Computed values

Zn3Se2S [P3m1], Li on Zn's site by a hydrogen-like model (on r²SCAN+rVV10's band mass) (remark: a hydrogen-like estimate) => acceptor transition level of the dopant relative to the valence-band maximum 0.10 eV, energy separation between the deepest defect level and the nearest band edge 0.10 eV
Hg2InGa2AlS8 [C2], (10-1) surface by DD-RSH-CAM, as a correction to r²SCAN+rVV10 => IP (DD-RSH-CAM) 7.76 eV, depth of the DD-RSH-CAM conduction band minimum below the vacuum level 4.53 eV
tetragonal LiTcP [P4/nmm] by PBEsol => elastic shear modulus 38 GPa, Young's modulus E 99 GPa
V11S21 [R-3] by r2SCAN => ΔE vs. competing phases 25 meV/atom
rhombohedral AgCu3Al4O8 [R-3m] by r2SCAN => net magnetic moment μ 0.00 μB/atom
monoclinic SnCN2 [Cm] by r²SCAN+rVV10 => net magnetic moment μ 0.00 μB/atom
monoclinic Lu8Hf3Se18 [Cm] by r²SCAN+D4 => K0 39 GPa
Mg2ZnO3 [Immm] by HSE06 (remark: or more) => HSE06 minimum direct CB1–CB2 splitting near the CBM 3 eV, minimum direct CB1–CB2 splitting near the CBM (HSE06, up to 5 eV) 5.00 eV
tetragonal K8Tl3Zn2F15 [I4mm] by r2SCAN => calculated E_gap 3.35 eV
tetragonal Nd2MgGe2 [P4/mbm] by r2SCAN => atomic volume 24.5 Å^3/atom
trigonal SiOS3 [P31], N_{O} by r²SCAN+rVV10, against HSE06's band edges => donor ionisation energy (EC − ED) 3.38 eV, acceptor CTL w.r.t. VBM 1.33 eV, energy separation between the deepest defect level and the nearest band edge 1.33 eV, acceptor-related photoluminescence band maximum ħω_max 2.08 eV, classical capture barrier 4.67 eV
AlVW2O10 [P-4] by r2SCAN => elastic shear modulus 41 GPa, Young's modulus E 91 GPa